Formula, Space group, System, Theory, Remark, Result
4H-carborundum, P6₃mc, "substitutional calcium impurity at the silicon site, 4H polytype, charge 0, spin 1, on the quasi-cubic site of Si, about Cs symmetry, nucleus: C with 4 Si at 1.87 to 1.90 Å, 2.78 Å from the atom with the most spin, mean of 2 alike", DD-PBE0 on HSE06 geometries, -, isotropic ¹³C hyperfine coupling a 8.12 MHz; axial ¹³C hyperfine coupling b (A∥ = a + 2b) 2.87 MHz; net spin on the atom (in its Voronoi cell) 0.051 electrons
"vacancy-compensated Al-doped ZrO₂ in the antipolar Pbca structure, 12.5% Al on cation sites, 3.12% V_O on O sites", -, "εxx = εyy = +2% referred to the polar phase's (111) plane, this phase's own lowest-energy orientation, one SQS realization, Zr₂₈Al₄O₆₂", PBEsol, not checked against measurements; the polar phase is strongly distorted; the antipolar phase is strongly distorted, energy relative to the polar Pca21 film 32.0 meV per formula unit
"H/Ru(0001) (1 ML, fcc hollow)", -, "surface Ru atom (bonded to H and 12 Ru; 2.1 Å below the adsorbate-free surface's top heavy atom; one of 3 alike) beside intact adsorbed SiH3(NEt2), areal coverage of 0.99 per square nanometer", r2SCAN+rVV10, -, bond length Ru-H 2.01 Å; shortest bond length Ru-Ru 2.61 Å; longest bond length Ru-Ru 2.83 Å
iridium interstitial in amorphous GeSe, -, "ensemble mean over amorphous models, lowest-energy site in each", DD-PBE0 on r2SCAN geometries, not checked against measurements; a learned potential made the glass, transition level above valence band (+3/+1) 0.25 eV; transition level above valence band (+1/-1) 0.73 eV